DFT results

wurtzite AlN(0001) capacitor with shorted NbN(110) electrodes, 8 cation planes thick, rock-salt NbN strained to fit the film, abrupt single-domain model by RPBE on r2SCAN+rVV10 geometries (remark: the same calculation in r2SCAN+rVV10 missed its lab check; includes any change in the interface's bonding) -> change in electron Schottky barrier height on polarization reversal (P away from minus toward the electrode) 0.66 eV
a-In-Ga-O (cation ratio In:Ga = 1:5), O atom (bonded to 1 In and 2 Ga; 2.37 Å from the defect) at an O vacancy (charge +2; the missing O was bonded to 1 In and 3 Ga; nearest metals In at 2.0 Å, Ga at 2.2 Å, Ga at 2.4 Å, Ga at 2.8 Å and Ga at 3.3 Å) by LAK on r2SCAN geometries (remark: such values missed their lab check; a learned potential made the glass; includes a lasting rearrangement of the glass) -> nuclear quadrupole coupling constant C_Q of ¹⁷O 5.21 MHz
Si, iron at a substitutional site, charge -1, spin 5/2, about Td symmetry by DD-PBE0 on HSE06 geometries -> total net spin on iron atoms 3.59 electrons, total net spin on silicon atoms 1.41 electrons
β-Si3N4(0001) with 6.0 NH2 and 6.0 NH per nm², band of the symmetric C-H stretch of CH3 bonded to C (mixed with the antisymmetric C-H stretch of CH3 bonded to O; 2 modes per cell) at the reacting site after the step N-H* + Hf(MeCp)2Me(OMe) → N-Hf(MeCp)2(OMe)* + CH4, 1.5 nm² cell by r2SCAN+rVV10 (remark: such values missed their lab check in r2SCAN+rVV10; the product may have lower forms) -> intensity-weighted harmonic frequency ΣI_iω_i/ΣI_i 3012 1/cm, anharmonicity-corrected wavenumber (Morse model) 2882 1/cm, harmonic frequency ω of the deuterated analog (D for H) 2167 1/cm
gaseous Ge(NH2)⁻, triplet, anion of: amidogermanium by ωB97X-D3(BJ) -> harmonic normal-mode frequency no. 1 of 6 counted from the lowest 508 1/cm, harmonic normal-mode frequency no. 2 of 6 counted from the lowest 575 1/cm, harmonic normal-mode frequency no. 3 of 6 counted from the lowest 740 1/cm, harmonic normal-mode frequency no. 4 of 6 counted from the lowest 1557 1/cm, harmonic normal-mode frequency no. 5 of 6 counted from the lowest 3501 1/cm, harmonic normal-mode frequency no. 6 of 6 counted from the lowest 3588 1/cm
monoclinic ZrO2 (#14), zirconium-site molybdenum, net spin 2 μB at charge 0 and 3 μB at charge -1 by HISS (remark: the host also self-traps holes; such values missed their lab check) -> emission FWHM at 0 K for hole capture in charge state -1 0.52 eV
amorphous InGaZnO4 with 6.9 OH per nm², Cl atom (bonded to Si) of intact adsorbed SiH2Cl2, coverage 0.86 per nm² by r2SCAN on r2SCAN+rVV10 geometries (remark: one small patch, and a learned potential made the glass; the surface is metastable, as it has a lower form; at best metastable, as a reacted form is lower) -> atoms-in-molecules (AIM) charge on Cl in the ground state -0.76 e, Bader charge of Cl with the core hole (hole charge included) -0.03 e, extra electrons in the adsorbate's Bader volumes with the core hole relative to the ground state (overestimate of charge transfer) 0.14
baddeleyite-type HfO2, boron interstitial defect, charge +2, spin 1/2, about C1 symmetry, nucleus: O with 1 B at 1.44 Å and 3 Hf at 2.20 to 2.31 Å, 1.44 Å from the atom with the most spin by HSE06 (remark: this charge is never the stable one) -> ¹⁷O A-tensor eigenvalue of smallest magnitude -11.5 MHz, ¹⁷O principal hyperfine coupling constant (middle by magnitude) -11.7 MHz, largest-magnitude principal value of the ¹⁷O hyperfine tensor -30.2 MHz, A_iso^core(¹⁷O) 4.03 MHz
B2 LuMg, r2SCAN structure by HSE06 -> Sharvin conductance per unit area through the (001) plane 0.623 ×10¹⁵ S/m², Sharvin conductance per unit area through the (110) plane 0.676 ×10¹⁵ S/m², Sharvin conductance per unit area through the (111) plane 0.663 ×10¹⁵ S/m²
TiP-type HfAs, r2SCAN structure by HSE06 -> average Fermi velocity 6.04 ×10⁵ m/s
LiPtAl2 (#225), r2SCAN structure by r2SCAN + Boltzmann transport with a constant relaxation time (remark: this method missed its lab check on Hall coefficients for a constant mean free path) -> ordinary low-field Hall coefficient R_H at 295 K (negative for electrons) 1.79 ×10⁻¹⁰ m³/C
the aqueous cleavage of the Si-Ge bond of Si(GeH3)(OH)2-GeH3 (a cluster model of SiGe) by HF2⁻, no further explicit waters, etchant at 1 mol/L, associative path by DLPNO-CCSD(T)/CBS//B3LYP-D4 plus ωB97M-V/SMD solvation (remark: this method missed its lab check; with so few waters the separated reactants lie too high, so the etchant seems too reactive; ωB97M-V's barriers for Ge and SiGe are far above those from measured etch rates) -> Gibbs free energy of activation ΔG‡ at 25 °C for the greatest climb from the reactants or any previously reached minimum 39.6 kJ mol⁻¹, lg(k/s⁻¹) per bond from Eyring theory at 25 °C and c(etchant) = 1 mol/L 5.9
V (single atom) / free-standing pristine 1L 1T-TiS2, where it lands by r2SCAN+rVV10 (remark: the spin state depends on the k-mesh) -> Hirshfeld atomic spin moment, V 2.29 μ_B, net magnetic moment (spin) 1.03 μ_B
bixbyite In2O3, oxygen-site carbon, charge +4, C relaxed off the site, like an interstitial beside a vacancy by HSE06 -> closest C···O contact distance among O atoms adjacent to C or to its site before relaxation 1.27 angstrom, 2nd shortest C–O distance, counting neighbors of C and of its unrelaxed position 1.29 angstrom, closest C···In contact distance among In atoms adjacent to C or to its site before relaxation 2.24 angstrom, 2nd shortest C–In distance, counting neighbors of C and of its unrelaxed position 2.63 angstrom, C–In distance for the 3rd nearest In atom among the neighbors of C and of its initial site 2.98 angstrom, d(C–In) for the 4th closest In atom among the neighbours of C and of its initial site 3.19 angstrom
AlN, defect pair of nitrogen-site oxygen and a hydrogen interstitial defect, charge +1, spin 1/2, about Cs symmetry, nucleus: N with 4 Al at 1.87 to 1.90 Å, 2.33 Å from the atom with the most spin, mean of 2 alike by HSE06 (remark: this charge is never the stable one) -> p-projected spin magnetization within the atom's PAW sphere 0.043 electrons
formation of CH2* and NH2* from CH2NH2* on (021)-oriented C49-TiSi2 with silicon termination (axis convention a < c < b) by RPBE//rev-vdW-DF2 (remark: not checked against measurements) -> reaction energy for separately adsorbed reactants and products -0.73 eV
BN adsorbed on Si-terminated NbSi2(10-12) by rev-vdW-DF2 (remark: this method missed its lab check) -> ΔE_form with BH3, NH3 and H2 gases as the energy reference -1.50 eV
N on O's site in amorphous Ga-Zn oxide (Ga:Zn = 1:1), at an O site originally bonded to Ga at 1.84 Å, Ga at 1.86 Å, Zn at 1.94 Å by HISS (remark: a learned potential made the glass; not checked against measurements, and a related check on crystals missed; a single hole may be bound too weakly; one site in one model) -> transition level ε(+/0) measured down from the CBM 2.09 eV, transition level ε(0/−) measured down from the CBM 1.10 eV, transition level ε(+/0) measured from the VBM 1.37 eV, transition level ε(0/−) measured from the VBM 2.36 eV
gas-phase dissociative ionization e⁻ + Zn(allyl)2 → Zn(allyl)⁺ + allyl + 2 e⁻ by CCSD(T)//ωB97X-D3(BJ) (remark: not checked against measurements) -> thermochemical reaction threshold ΔE(0 K) 9.46 eV
Pb adatom on substrate-free graphene with a V_2 (divacancy) defect by r2SCAN+rVV10 (remark: not checked against measurements; a trap on the path costs more to leave; the highest hop lies on one face, not in the crossing; leaving the opening costs more) -> penetration barrier through the sheet from the landing site 0.34 eV
gas-phase dissociative ionization e⁻ + MoCl(NMe2) → Mo(NMe2) + Cl⁺ + 2 e⁻ by ωB97M-V//ωB97X-D3(BJ) (remark: not checked against measurements) -> thermochemical reaction threshold ΔE(0 K) 17.58 eV
F/O/Mo(110) (7.2 F nm⁻² adsorbed after ½ ML O in threefold hollows with 2×1 order), 1.12 nm² cell by rev-vdW-DF2//r2SCAN+rVV10 (remark: a rebuilt layer, which a real surface needn't reach; r2SCAN+rVV10 missed its lab check on level shifts) -> work function Φ 6.00 eV, work function change relative to the unmodified surface 0.67 eV
gaseous Ir(CO)(NCMe), name: (acetonitrile)(carbonyl)iridium by ωB97M-V//ωB97X-D3(BJ) (remark: not checked against measurements) -> adiabatic IE 7.09 eV
WBe12 (#139), r2SCAN structure by LAK + Boltzmann transport with a constant mean free path (remark: the same calculation in r2SCAN missed its lab check) -> n_H(295 K) from the magnitude of the mean Hall coefficient 35.1 ×10²² cm⁻³, Hall mobility at 295 K normalized to a 1 nm mean free path 0.0733 cm2/V·s